{"compound": "SnCdAgCuS2Se2", "space_group": "P1, no. 1", "method": "HSE06", "ΔE_mix vs. C2 Ag2CdSnS2Se2 and C2 Cu2CdSnS2Se2 [meV/atom]": 1.184}